DFT results

Mo-O bond breaking by F⁻(aq) in MoO<sub>3</sub> modeled as a MoO<sub>2</sub>(OH)-OMoO<sub>2</sub>OH cluster, 1 supplementary explicit water, [etchant] 1 mol/L, the new group coordinating to the metal as the first step by LC-ωPBE-D3(BJ)/SMD//B3LYP-D4 (remark: this method missed its lab check; includes the metal's uptake of water; the metal may hold too few waters; with so few waters the separated reactants lie too high, so the etchant seems too reactive; forms with a further bridge, which can be much lower, were left out) -> G(reactant complex) − G(separated reactants) at 25 °C -52.4 kJ mol⁻¹, free energy of TS1 (Mo–F formation with H transfer) relative to the isolated reactants at 25 °C -42.2 kJ mol⁻¹, intermediate free energy referenced to the free reactants (bond not yet broken, entering group other than water bonded to the metal, 25 °C) -71.0 kJ mol⁻¹, ΔG(TS2, Mo–O cleavage + 2 H transfers) vs. separated reactants at 25 °C -35.3 kJ mol⁻¹, G<sub>rel</sub> of the product complex (25 °C, reference: infinitely separated reactants) -52.5 kJ mol⁻¹
the aqueous cleavage of the Si-C bond of Si(OH)3-C6H5 (a cluster model of a low-k film, as made or after a plasma) by HF2⁻, 3 further explicit waters, etchant at 1 mol/L, associative path by PBE0-D3(BJ)/SMD//B3LYP-D4 (remark: this method missed its lab check) -> G(reactant complex) − G(separated reactants) at 25 °C 4.2 kJ mol⁻¹, ΔG‡(TS1) vs. separated reactants (Si–F formation, 25 °C) 59.6 kJ mol⁻¹, relative Gibbs energy of the intermediate adduct (25 °C, separated reactants taken as zero) 38.6 kJ mol⁻¹, Gibbs free energy change ΔG on going from the separated reactants to the second TS (Si–C scission and hydrogen transfer) at 25 °C 122.8 kJ mol⁻¹, G<sub>rel</sub> of the product complex (25 °C, reference: infinitely separated reactants) -89.2 kJ mol⁻¹
Ge–Si oxidation by H<sub>2</sub>SO<sub>5</sub>(aq) in SiGe modeled as the GeH<sub>3</sub>-SiH<sub>3</sub> cluster, 3 additional explicit water molecules, 1 M preassociated etchant, single-step oxidation by r²SCAN-D4/SMD//B3LYP-D4 (remark: this method missed its lab check) -> G(reactant complex) − G(separated reactants) at 25 °C 30.5 kJ mol⁻¹, Gibbs free energy of activation from the separated reactants, Ge–O and Si–O forming, Ge–Si and O–O breaking, 2 H transferred, T = 25 °C 87.9 kJ mol⁻¹, G<sub>rel</sub> of the product complex (25 °C, reference: infinitely separated reactants) -411.2 kJ mol⁻¹
Si–Si hydrolysis of SiH<sub>2</sub>F-SiH<sub>3</sub> (silicon cluster model, aqueous, H<sub>3</sub>PO<sub>4</sub>-assisted), 3 additional explicit water molecules, 1 M etchant, associative mechanism by PBE0-D3(BJ)/SMD//B3LYP-D4 (remark: this method missed its lab check) -> G(reactant complex) − G(separated reactants) at 25 °C 25.6 kJ mol⁻¹, free energy of TS1 (Si–O formation with H transfer) relative to the isolated reactants at 25 °C 91.2 kJ mol⁻¹, ΔG of the first intermediate (adduct) vs. separated reactants at 25 °C 60.8 kJ mol⁻¹, relative Gibbs energy ΔG of INT2 (bond cleaved, incoming group bound to the central atom, 25 °C, separated reactants as zero) 88.2 kJ mol⁻¹, G<sub>rel</sub> of the product complex (25 °C, reference: infinitely separated reactants) -69.3 kJ mol⁻¹
reaction of H<sub>3</sub>O⁺(aq) with the GaN model cluster GaCl<sub>2</sub>(H<sub>2</sub>O)-NHGa(OH)<sub>2</sub>(H<sub>2</sub>O) that hydrolyzes the Ga–N bond, reactants plus 3 explicit H2O, etchant conc. 1 M, hydrolysis route by LC-ωPBE-D3(BJ)/SMD//B3LYP-D4 (remark: this method missed its lab check; includes the metal's uptake of water; the metal may hold too few waters; forms with a further bridge, which can be much lower, were left out) -> G(reactant complex) − G(separated reactants) at 25 °C -5.2 kJ mol⁻¹, Gibbs free energy of activation for Ga–N bond cleavage at 25 °C relative to the separated reactants 72.3 kJ mol⁻¹, G<sub>rel</sub> of the product complex (25 °C, reference: infinitely separated reactants) -28.3 kJ mol⁻¹
the aqueous cleavage of the Si-O bond of SiF3-OSiH3 (a cluster model of SiO2) by HF, 4 further explicit waters, etchant at 1 mol/L, associative path by PBE0-D3(BJ)/SMD//B3LYP-D4 (remark: this method missed its lab check) -> G(reactant complex) − G(separated reactants) at 25 °C 25.7 kJ mol⁻¹, ΔG of the first intermediate (adduct) vs. separated reactants at 25 °C -0.5 kJ mol⁻¹, free energy of the second transition state (formation of the Si–O bond) relative to the isolated reactants at 25 °C 21.3 kJ mol⁻¹, G(INT2, adduct) − G(separated reactants) at 25 °C 15.5 kJ mol⁻¹, ΔG(INT3, adduct) vs. separated reactants at 25 °C 5.6 kJ mol⁻¹, Gibbs free energy of the fourth transition state (Si-O bond cleavage) relative to the separated reactants at 25 °C 26.6 kJ mol⁻¹
Si–Ge oxidation by H<sub>2</sub>O<sub>2</sub>(aq) in SiGe modeled as the Si(GeH<sub>3</sub>)(SiH<sub>3</sub>)(OH)-GeH<sub>3</sub> cluster, explicit solvation by 3 extra waters, 1 molar etchant, oxidation in more than one elementary step by r²SCAN-D4/SMD//B3LYP-D4 (remark: this method missed its lab check) -> G(reactant complex) − G(separated reactants) at 25 °C 15.0 kJ mol⁻¹, relative Gibbs energy of the intermediate adduct (25 °C, separated reactants taken as zero) 61.2 kJ mol⁻¹, relative Gibbs energy of transition state 2 (separated reactants = 0), Ge–O formation with Si–Ge and O–O cleavage and 4 H transfers, 25 °C 60.1 kJ mol⁻¹, G<sub>rel</sub> of the product complex (25 °C, reference: infinitely separated reactants) -423.8 kJ mol⁻¹
Ga–O bond cleavage in Ga(OH)<sub>2</sub>(H<sub>2</sub>O)-OGa(OH)<sub>2</sub>(H<sub>2</sub>O) (a cluster model of Ga<sub>2</sub>O<sub>3</sub>) by HCl in aqueous solution, 3 extra explicit H2O, [preassociated etchant] = 1 M, via initial coordination of the entering group to the metal by ωB97M-V/C-PCM//B3LYP-D4 (remark: this method missed its lab check; includes the metal's uptake of water; the metal may hold too few waters; forms with a further bridge, which can be much lower, were left out) -> G(reactant complex) − G(separated reactants) at 25 °C -61.3 kJ mol⁻¹, free energy of TS1 (Ga–Cl formation with H transfer) relative to the isolated reactants at 25 °C -52.8 kJ mol⁻¹, G<sub>rel</sub> of the product complex (25 °C, reference: infinitely separated reactants) -52.9 kJ mol⁻¹
OH⁻-induced splitting of Zr(OH)<sub>3</sub>-OZr(OH)<sub>3</sub> (ZrO<sub>2</sub> model cluster) at its Zr–O bond under aqueous conditions, hydrolysis, 1 extra explicit water, 1 M etchant by ωB97M-V/C-PCM//B3LYP-D4 (remark: this method missed its lab check; includes the metal's uptake of water; the metal may hold too few waters; with so few waters the separated reactants lie too high, so the etchant seems too reactive; forms with a further bridge, which can be much lower, were left out) -> G(reactant complex) − G(separated reactants) at 25 °C -149.9 kJ mol⁻¹, Gibbs free energy of activation for Zr–O bond cleavage at 25 °C relative to the separated reactants -83.5 kJ mol⁻¹, G<sub>rel</sub> of the product complex (25 °C, reference: infinitely separated reactants) -77.5 kJ mol⁻¹
Si–O bond cleavage in Si(C<sub>2</sub>H<sub>5</sub>)(CH<sub>3</sub>)<sub>2</sub>-OSiH<sub>3</sub> (silylated oxide or low-k film cluster model) by OH⁻ in aqueous solution, 3 additional explicit water molecules, 1 M etchant, associative mechanism by LC-ωPBE-D3(BJ)/SMD//B3LYP-D4 (remark: this method missed its lab check) -> G(reactant complex) − G(separated reactants) at 25 °C 33.4 kJ mol⁻¹, ΔG‡(TS1) vs. separated reactants (Si–O formation, 25 °C) 79.7 kJ mol⁻¹, relative Gibbs energy of the intermediate adduct (25 °C, separated reactants taken as zero) 75.9 kJ mol⁻¹, ΔG of TS2 vs. separated reactants (Si–O cleavage, 25 °C) 79.9 kJ mol⁻¹, G<sub>rel</sub> of the product complex (25 °C, reference: infinitely separated reactants) 6.5 kJ mol⁻¹
OH⁻-induced splitting of Ge(SiH<sub>3</sub>)(OH)<sub>2</sub>-SiH<sub>3</sub> (SiGe model cluster) at its Ge–Si bond under aqueous conditions, 6 additional explicit water molecules, 1 M etchant, associative mechanism by r²SCAN-D4/SMD//B3LYP-D4 (remark: this method missed its lab check) -> G(reactant complex) − G(separated reactants) at 25 °C -6.2 kJ mol⁻¹, free energy of activation from the separated reactants to the first transition state at 25 °C (Ge–O bond formation with 2 hydrogen transfers) 20.0 kJ mol⁻¹, ΔG of the first intermediate (adduct) vs. separated reactants at 25 °C 15.3 kJ mol⁻¹, ΔG of TS2 vs. separated reactants (Ge–Si cleavage, 25 °C) 71.8 kJ mol⁻¹, relative Gibbs energy ΔG of INT2 (bond cleaved, incoming group bound to the central atom, 25 °C, separated reactants as zero) 60.4 kJ mol⁻¹, relative Gibbs energy of the third transition state (hydrogen transfer, 25 °C, separated reactants = 0) 58.1 kJ mol⁻¹
rupture of the Si–N bond of Si(NH<sub>2</sub>)<sub>2</sub>(OH)-NH<sub>2</sub> (a molecular model of silicon nitride) by the OH⁻ anion together with the N(CH<sub>3</sub>)<sub>4</sub>⁺ cation in water, associative reaction path, 1 M etchant as a preformed complex, 3 added explicit waters by PBE0-D3(BJ)/SMD//B3LYP-D4 (remark: this method missed its lab check) -> G(reactant complex) − G(separated reactants) at 25 °C -4.3 kJ mol⁻¹, free energy of TS1 (Si–O formation with H transfer) relative to the isolated reactants at 25 °C 64.6 kJ mol⁻¹, ΔG of the first intermediate (adduct) vs. separated reactants at 25 °C 27.7 kJ mol⁻¹, G(TS2) − G(separated reactants) for H transfer at 25 °C 31.9 kJ mol⁻¹, G(INT2, adduct) − G(separated reactants) at 25 °C 6.7 kJ mol⁻¹, relative Gibbs energy of TS3 (Si-N scission and H transfer, 25 °C, separated reactants = 0) 6.5 kJ mol⁻¹